Calculated properties

The 90° Shockley partial in ZnSe (F-43m) (Burgers vector 1/6⟨112⟩, line along ⟨110⟩, glide plane (111), lowest core structure found, dipole array with cores 19 Å apart) was studied in r2SCAN (remark: not checked against measurements), where its shortest Zn-Se bond (at the Zn core) equals 2.34 Å and its longest Zn-Se bond (at the Zn core) equals 2.61 Å.